Computed values

With PBEsol, we obtain for AlNbO4 in Imm2 a formation energy of -2.80 eV/atom. Calculations on PbSi5C5Sn in Cm with MACE-MPA-0 (machine-learned potential) yield a formation energy of 0.32 eV/atom. With MACE-MPA-0+D3(BJ) (machine-learned potential), we obtain for cubic ZrO2 in Fm-3m a formation energy of -3.53 eV/atom. Measurements on ZrO2 (baddeleyite, P21/c) find a formation enthalpy of -1100.6 kJ/mol. With revPBE+D3(BJ), we obtain for SnGe3O8 in P3m1 (remark: doubtful: it includes the strain energy of another functional's geometry) a formation energy of -1.00 eV/atom. With r2SCAN, we obtain for Mg2CdZnO4 in Cm (remark: doubtful: it includes the strain energy of another functional's geometry) a formation energy of -2.10 eV/atom. Calculations on LiNbS3 in C2/m with PBEsol yield a formation energy of -1.01 eV/atom. Calculations on WReS2Se2 in P3m1 with r2SCAN+D3(BJ) yield a formation energy of -0.52 eV/atom. Calculations on RbMoIn2F6 in Fm-3m with PBEsol (remark: doubtful: it includes the strain energy of another functional's geometry) yield a formation energy of -2.13 eV/atom.